DFT results

r2SCAN meta-GGA gives Ni4As3SeS4 (R3, no. 146) a volume of 16 Å³ per atom.
r2SCAN meta-GGA predicts that Ir4La2LiGe3 (P-4m2, no. 115) has a volume of 18 Å³ per atom.